Calculated properties

DFT (r2SCAN) predicts that CdAl2GeSbAs3 in Cm has a heat of formation of -0.31 eV/atom. PBE0 predicts that RbKSeS in P3m1, #156 has a computed minimum direct band gap of 3.122 eV. HISS+SOC gives ZrV$_{2}$C in Cmcm, #63 (on the lattice of NbV2C) a computed band-gap energy of 0.00 eV. DFT (PBEsol) gives TaIr2In in I4/mmm a computed band-gap energy of 0.00 eV.